First-principles data

diamond (carbon), +1.12% shear strain between [001] and [110] by AIREBO (force field) => elastic strain energy 1.662 meV per atom, shear stress 8.447 GPa
Mg4Se3Te [Cm], +1% uniaxial strain along [010] by r²SCAN => elastic strain energy 0.388 meV per atom, stress along the uniaxial loading direction (positive for tension) 0.441 GPa
Nowotny–Juza lithium zinc phosphide, -2% biaxial strain in the (111) plane by PBEsol+D3 => elastic strain energy 6.702 meV per atom, mean biaxial stress (tension positive) -3.753 GPa
YSc2InN4 [P4/mmm], +2% biaxial strain in the (001) plane by SOGGA => elastic strain energy 11.11 meV per atom, mean biaxial stress (tension positive) 7.055 GPa
ZnAl4As4S [R3m], +1.6% biaxial strain in the (0001) plane by r²SCAN => elastic strain energy 5.767 meV per atom, mean biaxial stress (tension positive) 2.530 GPa
Cs2La2SSe3 [P3m1], +0.75% biaxial strain in the (0001) plane by PET-MAD-S 1.6 (machine-learned potential) => elastic strain energy 0.874 meV per atom, mean biaxial stress (tension positive) 0.526 GPa
MgCu2SiS4 [Pmn21], -3.6% biaxial strain in the (010) plane, other dimensions held by LDA => elastic strain energy 31.83 meV per atom, mean biaxial stress (tension positive) -8.419 GPa
SnSiO4 [I-4], -3.6% uniaxial strain along [100] by N12 => elastic strain energy 3.681 meV per atom, stress along the uniaxial loading direction (positive for tension) -1.378 GPa